{"formula": "H-terminated Si₀.₅Ge₀.₅(100)-(2×1) surface with one H per dimer atom", "case": "etch step (*Ge)2(*SiH)GeH + HF(g) + H2O(g) → (*Ge)2(*SiH)GeF + H2(g) + H2O(g) (HF replacing H, with H2O as the proton's relay), periodic surface cell, 1.22 nm² in area", "xc": "HSE06-D3(BJ)//r²SCAN+rVV10", "remark": "r2SCAN+rVV10 missed its lab check on barriers; one random arrangement of the alloy", "intrinsic barrier from the adsorbed state [eV]": 1.62, "relative energy of the transition state, with the separated reactants as zero [eV]": 0.94, "reverse activation energy from the adsorbed products [eV]": 1.62, "overall activation energy with desorption included, taken as the largest climb from any state to a later one [eV]": 1.62}
{"formula": "In-doped wurtzite GaN with In on 16.7% of cation sites", "case": "zero pressure, one Ga₄₀In₈N₄₈ SQS, single-domain state", "xc": "DFT-LDA", "remark": "not checked against measurements", "second-order elastic constant C11 [GPa]": 334, "second-order elastic constant C12 [GPa]": 134, "second-order elastic constant C13 [GPa]": 102, "second-order elastic constant C33 [GPa]": 369, "second-order elastic constant C44 [GPa]": 86}
{"formula": "neutral Ge atom interacting with a neutral Cd atom in vacuum", "case": "spin-polarized (unrestricted), lowest state found", "xc": "scalar-relativistic r²SCAN", "number of unpaired electrons (nα − nβ) at r = 1.4 Å": 2, "number of unpaired electrons (nα − nβ) at r = 1.5 Å": 2, "number of unpaired electrons (nα − nβ) at r = 1.6 Å": 2, "number of unpaired electrons (nα − nβ) at r = 1.8 Å": 2, "number of unpaired electrons (nα − nβ) at r = 2 Å": 2, "number of unpaired electrons (nα − nβ) at r = 2.2 Å": 2}
{"formula": "low-density a-InGaZnO₄ model with ρ = 5.24 g·cm⁻³", "case": "O atom (neighbours Ga at 1.81 Å (which has 4 O), Ga at 1.89 Å (4 O), In at 2.18 Å (6 O); 2.69 Å from the defect) at an O vacancy (charge +1; the missing O was bonded to 2 Ga and 1 Zn; nearest metals Ga at 1.8 Å, Ga at 1.8 Å, Zn at 2.2 Å, Ga at 3.2 Å and In at 3.4 Å)", "xc": "HSE06 on r²SCAN geometries", "remark": "a learned potential made the glass; this form is never the stable one in HSE06", "Ns↑ − Ns↓ in the atom's PAW sphere [electrons]": 0.006, "spin-up minus spin-down p occupancy of the atom's PAW sphere [electrons]": 0.057}
{"formula": "amorphous Si:H at 10 at.% H concentration (cell composition H₁₂Si₁₀₈)", "case": "one H2O molecule, energetically preferred site in one glass model, centered 2.66 Å from the nearest atom of the unperturbed network, closest approach H–H at 1.77 Å", "xc": "PBE0-D3(BJ) on r²SCAN+rVV10 geometries", "remark": "not checked against measurements; a learned potential made the glass; bonds of the glass change; for the intact gas, which may also react with the glass", "solution energy (relative to the free gas, negative if bound) [eV]": -0.55}
{"formula": "neutral Ti atom interacting with a neutral Re atom in vacuum", "case": "lowest-energy state found, classical scattering from the repulsive branch, as a function of c.m. collision energy", "xc": "scalar-relativistic PBE0", "remark": "not checked against measurements", "transport cross-section σtr at E = 100 eV [Å²]": 3.88, "transport cross-section σtr at E = 300 eV [Å²]": 2.58, "transport cross-section σtr at E = 1000 eV [Å²]": 1.50, "transport cross-section σtr at E = 3000 eV [Å²]": 0.805}
{"formula": "zincblende indium arsenide", "case": "Ta_In, [defect] = 1×10²⁰ cm⁻³, q = +2, ignoring scattering from mobile carriers", "xc": "PBEsol (partly with r²SCAN force constants) + T-matrix and Boltzmann transport", "remark": "the same calculation in r2SCAN missed its lab check on dopants that give free carriers; the defect's scattering is probably a little low; the change in the bonds probably reaches beyond the atoms calculated; from a small supercell, whose images affect the defect strongly; the host's gap nearly or wholly closes in this functional", "average phonon-defect scattering rate at 0.5 THz [ns⁻¹]": 0.28, "average phonon-defect scattering rate at 1 THz [ns⁻¹]": 17, "average phonon-defect scattering rate at 1.5 THz [ns⁻¹]": 61, "average phonon-defect scattering rate at 2 THz [ns⁻¹]": 48}
{"formula": "Ge-substituted GaAs (F-43m, 1.56% Ge occupancy on the As site, 3.4×10²⁰ cm⁻³)", "case": "neutral dopants in a periodic supercell, undoped r2SCAN lattice parameters, without SOC", "xc": "r2SCAN meta-GGA", "remark": "the same calculation in HSE06 missed its lab check", "calculated doped-minus-undoped band gap difference using the host-like band edges [eV]": -0.041}
{"formula": "silver", "sg": "Fm-3m", "case": "Mg substituting for Ag at the unstable stacking fault for 1/6[11-2] slip on (111)", "xc": "PBEsol on r²SCAN geometries", "remark": "not checked against measurements", "segregation energy at the site closest to the fault plane (negative = bound) [eV]": -0.014}
{"formula": "(111)-oriented Si slab with one Si-H bond per top atom, to which 0.9 HCl per nm² is then added", "case": "recoil ejection of Cl from the surface, primary knock-on atom Cl, 0.15 Å deeper than the outermost atom, 1 Cl–Si bond to the slab, directed along the normal toward vacuum, 1.15 nm² cell, 0 K", "xc": "r²SCAN molecular dynamics", "remark": "this method missed its lab check on differences between elements' cohesive energies", "recoil energy at the ejection threshold [eV]": 4.77, "recoil threshold energy normalised by the frozen-atom removal energy": 1.15}
{"formula": "SiC (polytype 4H, P63mc) with 7.6×10²⁰ cm⁻³ of Sb impurities at 1.56% occupancy of the Si sublattice", "case": "neutral dopants periodically arranged on hexagonal sites (4 C neighbors, symmetry 3m), undoped lattice constants from r2SCAN, SOC omitted", "xc": "LAK on r²SCAN geometries", "remark": "not checked against measurements; another form is close in energy, and other methods may prefer it", "n/ND": 1}
{"formula": "non-crystalline Si₂N₂O", "case": "one He atom, lowest-energy site in one cell, centered 2.58 Å from the nearest atom of the pristine glass, shortest contact He–O 2.60 Å", "xc": "PBE0-D3(BJ) on r²SCAN+rVV10 geometries", "remark": "not checked against measurements; a learned potential made the glass", "solution energy (relative to the free gas, negative if bound) [eV]": 0.02}